Simulation summary

We ran hybrid DFT (HSE06) on the F_{O}–Hᵢ center in orthorhombic hafnium oxide (HfO₂) in Pca2₁ (lowest-energy configuration for each charge state) (remark: it may have changed its form; not checked against measurements) and found that its strain-induced shift in formation energy under -2% in-plane biaxial strain on (001), charge state q = 0 is -33 meV.
We ran r²SCAN+rVV10 on a surface Ru atom (bonded to 9 Ru, and to F of the adsorbate; 1.2 Å below the adsorbate-free surface's top heavy atom; one of 3 alike) beside reacted CF (split into CO (with O from the slab, on Ru) and F (on Ru)) on (2×2)-O/Ru(0001) (0.25 ML, hcp hollow) (θ = 0.99 nm⁻²) (remark: other products may be lower) and found that its smallest bonded Ru–Ru distance is 2.56 Å, its d_max(Ru–Ru) is 2.75 Å and its Ru(surface)-F(adsorbate) bond distance is 2.28 Å.
We ran RPBE on As substituted for Si at the Σ3 (111)[11̄0] STGB in cubic fluorite-type NiSi₂ (one impurity atom per 0.88 nm²) (remark: not checked against measurements) and found that its change in ideal work of separation per segregant atom, Rice-Wang thermodynamic model, segregant at its most favourable site on either fracture surface (negative if embrittling) is -0.11 eV.
We ran LAK on r²SCAN geometries on a Ga atom (bonded to 4 O; 2.62 Å from the defect) at an O vacancy (charge +2; the missing O was bonded to 1 In, 1 Ga and 2 Zn; nearest metals Zn at 2.0 Å, Zn at 2.3 Å, In at 2.6 Å, Ga at 2.6 Å and In at 3.3 Å) in amorphous In-Ga-Zn oxide (In:Ga:Zn = 3:1:2) (remark: such values missed their lab check; a learned potential made the glass) and found that its C_Q (e²qQ/h) of ⁷¹Ga is 12.3 MHz.
We ran B3LYP-D4/C-PCM with 12 explicit outer waters on the aqueous [Zn(C₆H₄O₂)₂(H₂O)]²⁻ ion (trigonal bipyramidal, singlet, ligand bound by 4 phenolic O; ligand, in any protonation state: catecholate) and found that its mean bond length from Zn to the ligand's phenolic O is 2.055 Å, its mean Zn–O(water) bond distance is 2.131 Å, its total number of HBs donated to the outer solvating waters is 2 and its number of hydrogen bonds donated to the solute by outer-shell water molecules is 8.
We ran transition-state theory with Eckart tunneling on PBE0-D3(BJ)//ωB97X-D3(BJ) on the gas-phase addition WOF4 + N2H4 → W(NH2NH)(OH)F4 (remark: not checked against measurements; may be far slower at low pressure) and found that its base-10 logarithm of the limiting high-pressure rate constant k_∞ in cm³ molecule⁻¹ s⁻¹ at 100 °C is -19.3, its base-10 logarithm of the limiting high-pressure rate constant k_∞ in cm³ molecule⁻¹ s⁻¹ at 200 °C is -18.6, its base-10 logarithm of the limiting high-pressure rate constant k_∞ in cm³ molecule⁻¹ s⁻¹ at 300 °C is -17.9 and its base-10 logarithm of the limiting high-pressure rate constant k_∞ in cm³ molecule⁻¹ s⁻¹ at 400 °C is -17.5.
When a subsurface O interstitial in NiSi(111) (Ni/Si termination) (axes b < a < c, the most weakly bound atom of an adsorbed layer of 5.2 O atoms/nm² (4 per cell), with the others left on the surface, most stable site 2.15 to 4.3 Å deep) is calculated with RPBE on rescaled rev-vdW-DF2 geometries (remark: the same calculation in rev-vdW-DF2 missed its lab check on pure metals; the layer reconstructs the surface, and other reconstructions may be lower), the relative energy (on-surface oxygen taken as zero) is 2.64 eV.
We ran r²SCAN+rVV10 on atomic S adsorbed on hydroxylated α-Al2O3(0001), with 15.3 bridging OH per nm² (θ = 0.73 nm⁻²) and found that its Bader net charge on the adsorbed molecule or its fragments is -0.21 e, its adsorption-induced vacuum level shift is 0.68 eV and its adsorbate spin magnetic moment from Hirshfeld partitioning (absolute value) is 0.00 Bohr magnetons.
We ran harmonic transition-state theory on r²SCAN+rVV10//rev-vdW-DF2 on the reaction MoH2Cp2* → MoH2(cyclo[CCHCHCHCH])(Cp)* + H* on Mo(110) precovered with 1.1 (Cp) per nm² (1.75 nm² cell) (remark: the same calculation in rev-vdW-DF2 missed its lab check on clean surfaces' barriers; it may split as it lands; may be too fast, as any rise to the separated fragments isn't counted) and found that its log10(k_1/s⁻¹), forward step, T = 200 °C is 4.3, its log10(k_1/s⁻¹), forward step, T = 300 °C is 5.9 and its log10(k_1/s⁻¹), forward step, T = 400 °C is 7.0.
We ran DFT (PBEsol) on anatase-phase TiO₂ with 1 Sr substituted for Ti and 1 O atom removed in a cell of 16 formula units (lowest-energy configuration found, zero stress, space group Pm, axes of the ideal anatase cell with a ≤ b) (remark: not checked against measurements; includes local shifts around the defects) and found that its average Ti polar off-centering along a is 0.015 Å, its mean Ti polar displacement along the b axis is 0.000 Å and its average polar displacement of Ti along c is 0.036 Å.
We ran hybrid DFT (HSE06) on Rh_{Al} in cubic aluminum arsenide (remark: less sure for a partly filled d or f shell) and found that its (+/0) level relative to the valence band maximum is 0.54 eV, its (+/0) level's depth below the conduction band minimum is 1.55 eV, its (0/−) level relative to the valence band maximum is 1.27 eV and its (0/−) level's depth below the conduction band minimum is 0.82 eV.
When the surface reaction Rh(CH₂CHCH₂)₃_ads → Rh(CH₂CHCH₂)₂(CH₂CHCH)_ads + H_ads on Rh(111) with 3.8 × 10¹⁴ cm⁻² of preadsorbed NH (cell cross-section 1.57 nm^2) is calculated with optB88-vdW//rev-vdW-DF2 (remark: the same calculation in rev-vdW-DF2 missed its lab check on clean surfaces' barriers; any barrier to entering the layer is left out), the E_a,app (from the gas-phase reactant) is -0.09 eV.